Computed values

formula	symmetry	system	functional	remark	result
triniobium aluminide	Pm$\bar{3}$n	O at a vacancy of Nb near Nb on Al's site	r2SCAN + defect scattering theory	not checked against measurements; the lattice has imaginary phonons in one or more functionals; may not be converged with the cell's size; may depend on the cell's size	residual resistivity in the dilute limit 58.5 μΩ cm per at.%
platinum silicide	Pnma	N at a vacancy of Pt near Pt on Si's site	r2SCAN + defect scattering theory	not checked against measurements; the crystal distorts easily, so it may depend on the cell; may depend on the cell's size	residual resistivity in the dilute limit (averaged over directions) 59.2 μΩ cm per at.%
purple gold	Fm$\bar{3}$m	interstitial Cl (Cl$_{\mathrm{i}}$), having pushed one Au off its site	r2SCAN + defect scattering theory	not checked against measurements; less reliable, as a host atom has left its site; spin-orbit coupling would change it	residual resistivity in the dilute limit 19.8 μΩ cm per at.%
niobium trialuminide	I4/mmm	one extra Nb atom, having taken the site of one Al, which it pushed off, D022 structure	RPBE + defect scattering theory	not checked against measurements; only the initial slope, as a whole at.% may add far less; less reliable, as a host atom has left its site; may not be converged with the cell's size	residual resistivity in the dilute limit (averaged over directions) 339 μΩ cm per at.%